DFT results

Calculations on an added argon atom in amorphous Ta4N5 (avg. over cells, w/o ZPE) with r2SCAN (remark: not checked against measurements; a most stable site has a host atom moved to another place, and a lower one may have been missed; a cell of the glass isn't fully settled; a learned potential made the glass) yield a ΔE_sol,min per atom (Ar gas reference) of 2.75 eV.
Calculations on a wurtzite GaN (0001) slab model (space group P63mc, 7 cation layers, no substrate) (2×2 lateral cell of 35 Å², positive face decorated with OH⁻ and negative face with H⁺, 3 per face per cell) with r²SCAN+rVV10 (remark: not checked against measurements) yield a mean cation–anion bond length in cation layer 7 (numbered from the positively polarized face) of 1.937 Å.